Simulation summary

| Crystal | Space group | Case | Method | Remark | E<sub>form</sub> at the VBM (q = +4) [eV] |
|---|---|---|---|---|---|
| ordered Hf<sub>0.5</sub>Zr<sub>0.5</sub>O<sub>2</sub> | P2<sub>1</sub> | Pt<sub>i</sub> defect, an ordered alloy, in the growth that favours it most, with chemical potentials relative to the elements of 0 eV for Pt | r2SCAN with HSE06 band edges | a lower state may be missing; an unsure finite-size correction; not checked against measurements | -2.66 |